With DFT-r2SCAN, we obtain for the hexagonal LaAuSi(11-20) surface [#187] (thickness t = 8.6 Å) a mean distance to the closest neighbouring atom of 2.681 Å, a film thickness (nucleus to nucleus) of 6.503 Å and a minimum interatomic distance of 2.463 Å. Calculations on the tetragonal TiTa2NbC4(100) surface [#119] (thickness t = 11.0 Å) with DFT-r2SCAN yield a mean distance to the closest neighbouring atom of 2.152 Å, a film thickness (nucleus to nucleus) of 9.004 Å and a minimum interatomic distance of 2.066 Å. Calculations on the hexagonal TiPd2In(10-10) surface [#194] (thickness t = 7.6 Å) with DFT-r2SCAN yield a mean distance to the closest neighbouring atom of 2.672 Å, a film thickness (nucleus to nucleus) of 6.255 Å and a minimum interatomic distance of 2.651 Å. Calculations on the cubic RuPtP(110) surface [#216] (thickness t = 3.9 Å) with DFT-r2SCAN yield a mean distance to the closest neighbouring atom of 2.346 Å, a film thickness (nucleus to nucleus) of 1.964 Å and a minimum interatomic distance of 2.329 Å.